rev-vdW-DF2 run on adsorbed NBN on Ir(211) (remark: this method missed its lab check) finished: reaction energy to form it from the gases NH3, BH3 and H2 = -0.79 eV
HSE06 run on fluorine interstitial (F_i) in low-density amorphous InGaZnO4, density 5.53 g/cc, fluoride site at q = -1, bond lengths F–Ga 2.01 Å and F–In 2.26 Å, E_F at the CBM, referenced to ½F2 (remark: a learned potential made the glass; not checked against measurements; one site in one model) finished: E^f (q = -1) = -3.31 eV